Calculated properties

r2SCAN+U gives spinel CoCr2O4 [Fd-3m] a number of electrons in occupied 3d states per Co atom of 7.2, a centre of gravity of the occupied Co 3d states with respect to the top of the valence band of -2.83 eV, a number of electrons in occupied 3d states per Cr atom of 4.1, a centre of gravity of the occupied Cr 3d states with respect to the top of the valence band of -2.20 eV, a number of electrons in occupied 2p states per O atom of 5.1 and a centre of gravity of the occupied O 2p states with respect to the top of the valence band of -3.85 eV.

r2SCAN+rVV10 shifted to the HSE06 gap predicts that C16H24Mn2N2O10 [P-1] has a threshold energy for direct absorption of 1 per micrometer of 4.63 eV, a theoretical absorption onset relative to the band gap of 0.18 eV, a threshold energy for direct absorption of 10 per micrometer of 6.29 eV, an α_dir(589 nm) of 0.00 per μm and an ideal solar cell efficiency η (thickness L = 0.5 μm, direct absorption) of 0.0 %.

DFT (r2SCAN) gives Ca2Cu2HfS5 [C2/m] a bulk modulus of 65 GPa.

r2SCAN+U gives Ga2CrMoO6 [C2/c] a pressure coefficient of the band gap dE_g/dP of 18.3 meV/GPa, a theoretical dE_g/d ln V of -3.30 eV, a theoretical hydrostatic deformation potential of the lowest direct gap (dE/d ln V) of -3.42 eV, a slope of ln(magnetic moment) vs. ln(volume) of 0.19 and an incompressibility K of 180 GPa.

r2SCAN with spin–orbit coupling gives KTaSiS5 [P-1] a valence-band spin splitting of 0.00 meV, a valence-band spin-splitting coefficient α of 0.00 eV Å, a spin-splitting energy ΔE (CB) of 0.00 meV and a conduction-band spin-splitting coefficient α of 0.00 eV Å.

DFT (r2SCAN) gives Ta4GeB3 [P6_3/mmc] an average volume per atom of 13.4 A^3/atom.

r2SCAN+U gives NiSeO4 [C2/c] a Ni-site V_zz of 18.5 ×10²¹ V/m², a Ni-site field-gradient asymmetry parameter of 0.06, an absolute value of eQV_zz/h at the nickel nucleus of 72.6 MHz, a Ni NQR frequency ν_NQR (highest line) of 36.3 MHz, a Se-site V_zz of -1.57 ×10²¹ V/m² and a Se-site field-gradient asymmetry parameter of 0.67.

DFT (r2SCAN) gives the Mössbauer signal from 193Ir nuclei in ScZrFeIr [F-43m] an Ir isomer shift δ (vs. Ir metal) of 2.12 mm/s.

r2SCAN+rVV10 gives MnSn2SbTe5 [Cmc2_1] an average QTAIM charge of Mn of 0.89 e, an average QTAIM charge of Sn of 0.68 e, an average QTAIM charge of Sb of 0.57 e and an average QTAIM charge of Te of -0.56 e.

DFT (r2SCAN) predicts that Sm2Ru3Sn5 [I-43m] has an incompressibility K of 116 GPa.

DFT (r2SCAN) predicts that La4MgNi [F-43m] has a shortest La–Ni bond length of 2.90 Å, a Mg–Mg nearest-neighbor distance of 3.14 Å and a shortest La–Mg bond length of 3.49 Å.

r2SCAN+U predicts that Ca2MnZrO6 [P2_1/c] has a bulk modulus of 180 GPa.